Computed values

Task: estimate the GGA-PBEsol result for InZn3Co4Ir4Hf4 (P-43m) (remark: doubtful).
Answer: mixing energy relative to HfIrCoIn and HfIrCoZn in the F-43m structure 9.898 meV/atom